Computed values

| compound | system | method | remark | result |
|---|---|---|---|---|
| clean Cu(111) | Si(NCO)4 adsorbed, 0.88 nm² surface unit cell, gas-phase pressure of 10 Pa | transition-state theory on rev-vdW-DF2//r2SCAN+rVV10 | this method missed its lab check on desorption | log10 of the equilibrium fractional coverage by the intact molecule, ignoring reactions (250 °C) -9.0 |
| amorphous WO3 with 4.1 OH per nm² (a model of tungsten's native oxide), carrying the product of Mo(PhEt)2 → Mo(PhEt)* + PhEt | H2 adsorbed, 1.46 nm² surface unit cell, gas-phase pressure of 10 Pa | transition-state theory on r2SCAN+rVV10 | not checked against measurements; one patch of a glass that a learned potential made; the precursor's own reaction is doubtful | log10 of the equilibrium fractional coverage by the intact molecule, ignoring reactions (250 °C) -7.8 |
| Ru(0001) surface covered by disordered RuO$_2$ with 3.8 OH/nm² (Ru native-oxide model) | reaction O-H* + MoO2Br2 → O-MoO2Br* + HBr, 1.57 nm² periodic slab model | rev-vdW-DF2//r2SCAN+rVV10 | r2SCAN+rVV10 missed its lab check on barriers; its electronic state is in doubt; one patch of a glass that a learned potential made | transition-state energy (relative to the separated reactants) -0.85 eV |
| O-precovered Mo(110) (θ = 0.5 ML, threefold hollows, 2×1 structure) | reaction MoF6 → MoF5* + F*, 1.12 nm² surface unit cell, gas-phase pressure of 10 Pa | transition-state theory on rev-vdW-DF2//r2SCAN+rVV10 | this method missed its lab check on sticking probabilities; from a constrained structure, not a true saddle; includes a rearrangement of the surface; its electronic state is in doubt; with estimated vibrations | Arrhenius activation energy of the reaction from the adsorbed state (250 °C) 0.55 eV; log10 of the rate constant of the reaction from the adsorbed state in s⁻¹ (250 °C) 8.1; log10 of the forward rate per site in s⁻¹, ignoring the reverse reaction (250 °C) 4.2 |